Within EAM (force field), MoCu5 (Cmmm) (remark: doubtful: it relaxed to a cell whose proportions differ from the given one's by over 8%; without LO-TO splitting) is found to have an ω_max(Γ) of 244 cm^-1.
β-vanadium pentoxide (-1.2% uniaxial strain along [100]) was studied in r²SCAN+D3(BJ), where its strain energy Es equals 0.909 meV per atom and its uniaxial normal stress (compression negative) equals -2.224 GPa.
Within HSE06 hybrid DFT, InNiF6 (R-3) (+1.5% uniaxial strain along [0001]) (remark: doubtful: the run may have ended in a false, metastable or unconverged electronic or spin state) is found to have a largest on-site spin moment of 0.913 μB.
4H-silver (+2% biaxial strain in the (0001) plane, other dimensions held) was studied in DFT-LDA (remark: without LO-TO splitting), where its ω_max(Γ) equals 178 cm^-1.
Within DFT-LDA, monoclinic TeCl3 (Cm) is found to have a V/N of 27.0 A^3/atom.
Within rVV10, hexagonal W2TiMoTe8 (P-6m2) is found to have a V/N of 27.0 A^3/atom.
trigonal MgCdHg2Se4 (P3m1) was studied in DFT (PBEsol), where its c44 equals 12.06 GPa, its Poisson's ratio (Hill) equals 0.373, its polycrystalline longitudinal sound velocity equals 3.293 km/s, its transverse acoustic velocity vT in polycrystalline form equals 1.483 km/s and its Debye temperature ΘD from the average sound velocity equals 164.0 K.
tetragonal Al2AsSb (P-4m2) was studied in HSE06 hybrid DFT, where its electron effective mass m* equals 0.18 m0.
Ti4CuAl3 (P4/mmm) was studied in EAM (force field), where its compression modulus equals 78 GPa.
tetragonal Hg5S3Te2 (I-4m2) was studied in r2SCAN meta-GGA, where its calculated density equals 7.605 g cm⁻³, its mean nearest-neighbour distance equals 2.660 angstrom, its lattice parameter a equals 4.418 angstrom, its cell parameter along the c axis equals 30.30 angstrom and its average Hg-site bond length (4 nearest neighbors) equals 2.683 angstrom.
Within r2SCAN meta-GGA, Cd6Se3STe2 (C2) is found to have a V/N of 30.2 A^3/atom.
rhombohedral Al6BAs7 (R3m) was studied in r2SCAN meta-GGA, where its V/N equals 21.7 A^3/atom.
tetragonal TaVW4Mo2 (P-4m2) was studied in DFT (PBEsol), where its DOS within ~0.2 eV of EF equals 0.423 states/eV per atom.
Within PET-OMat-S (machine-learned potential), trigonal NaAlS2 (P-3m1) is found to have a wavenumber of the lowest-lying optical phonon at the Brillouin zone centre (negative if imaginary) of 126.4 cm^-1.
Within HSE06 hybrid DFT, tetragonal RbLi2BN2 (I4/mmm) is found to have a calculated energy band gap of 4.40 eV.
rhombohedral Na4SrP2 (R-3m) was studied in DFT (PBEsol), where its wavenumber of the lowest-lying optical phonon at the Brillouin zone centre (negative if imaginary) equals 82.41 cm^-1.